Computed values

When trigonal KAgOsBr6 (space group P312) is calculated with r2SCAN+rVV10, the hole effective mass in the ab plane is 2.9 m0.
When maricite-type AgMgVO4 is calculated with r²SCAN, the hole eff. mass (b direction) is 1.7 m0, the hole effective mass along a is 4.0 m0 and the c-axis hole effective mass is 7.5 m0.
When trigonal MgGeTeO6 (space group P-31c) is calculated with r²SCAN, the hole effective mass in the ab plane is 15 m0 and the c-axis hole effective mass is 2.4 m0.
We ran r2SCAN+rVV10 on monoclinic K3Bi2NpS6 (space group C2/m) and found that its hole effective mass at 4° from [101] is 19 m0.
When tetragonal ordered Sr0.8Ca0.2S (space group I4/mmm) is calculated with r2SCAN+rVV10, the hole effective mass in the ab plane is 0.91 m0 and the c-axis hole effective mass is 1.1 m0.
We ran r2SCAN+rVV10 on monoclinic C11H13BrO (space group P2_1) and found that its hole eff. mass (b direction) is 2.4 m0 and its hole effective mass along a is 3.6 m0.
We ran r2SCAN+rVV10 on triclinic In2TaBr6 (space group P-1) and found that its effective mass of holes at 20° to the ac-plane normal is 2.3 m0, its effective mass of holes at 16° to the c-axis is 5.2 m0 and its hole effective mass at 21 degrees from the crystallographic a direction is 12 m0.
When orthorhombic CsRb2SrCl5 (space group Immm) is calculated with r2SCAN+rVV10, the hole eff. mass (b direction) is 0.90 m0.
We ran r²SCAN on rhombohedral MgZrN2 (space group R-3m) and found that its hole effective mass in the ab plane is 1.1 m0 and its c-axis hole effective mass is 0.74 m0.
When ThFeH6 (space group R-3m) is calculated with r²SCAN, the hole effective mass in the ab plane is 4.8 m0 and the c-axis hole effective mass is 5.7 m0.
We ran r2SCAN+U on monoclinic Tl2VF5 (space group C2/c) and found that its m_h at 13° to the (100) plane normal is 13 m0, its hole eff. mass (b direction) is 28 m0 and its effective mass of holes at 13° to the c-axis is 40 m0.
When RaMn(CO3)F2 (space group P63/m) is calculated with r2SCAN+U, the c-axis hole effective mass is 29 m0.